First-principles data

| formula | symmetry | case | theory | remark | result |
|---|---|---|---|---|---|
| Ta2Rh2In | I4/mmm | - | r2SCAN meta-GGA | - | volume 16.9 Å³/atom |
| monoclinic Cu2 S5 Sr2 U1 | C2/m, no. 12 | +1% uniaxial deformation along [001] | r2SCAN meta-GGA | - | net moment 0.20 μB/atom |
| triclinic C11H20P2O3 | P1, no. 1 | - | r2SCAN+D3(BJ) | doubtful: the cell isn't fully relaxed | volume 9.6 Å³/atom |
| orthorhombic Hf3 O1 Zn1 | Cmcm, no. 63 | - | DFT (PBEsol) | - | volume 15.9 Å³/atom |
| Li2SnGeS4 | Cm | -1.5% biaxial strain in the (100) plane | HSE06+BSE | - | refractive index at 589 nm with excitons 3.114 |
| hexagonal Cu1 Ni1 Pd1 Si3 Y3 | P-6, no. 174 | biaxially strained by -1.2% in the (0001) plane | r2SCAN meta-GGA | - | strain normal to the (0001) plane 1.179 % |
| orthorhombic Ir1 Ni1 Sr1 | Imma, no. 74 | - | PET-OMat-S (machine-learned potential) | - | lowest optical phonon at the zone centre (negative if imaginary) 42.53 cm⁻¹ |
| rhombohedral Ga5 In2 P1 Sb6 | R3m, no. 160 | - | PET-OMAD-S (machine-learned potential) | without LO-TO splitting | top optical phonon 332 cm-1 |